r²SCAN run on Pd2Si (palladium silicide) (P-62m), Fe2P-type structure, in tension along [10-10], other stresses relaxed (remark: past the first instability in r2SCAN) finished: bond distance r_Pd–Si (bond with the largest elongation, ε_tensile = 5%) = 2.476 Å, bond distance r_Pd–Si (bond with the largest elongation, ε_tensile = 7.5%) = 2.516 Å, bond distance r_Pd–Si (bond with the largest elongation, ε_tensile = 10%) = 2.559 Å, bond distance r_Pd–Si (bond with the largest elongation, ε_tensile = 12.5%) = 2.620 Å, bond distance r_Pd–Si (bond with the largest elongation, ε_tensile = 15%) = 2.692 Å, bond distance r_Pd–Si (bond with the largest elongation, ε_tensile = 17.5%) = 2.777 Å